Simulation summary

AuIn (space group No. 62)
functional: DFT (LDA)
electronic DOS in a window of about ±0.4 eV centered on the Fermi energy: 0.317 states/eV per atom

CuAgCd10 (space group No. 123), 2 + 2 superlattice
functional: DFT (r2SCAN)
E_form: 0.0 eV per atom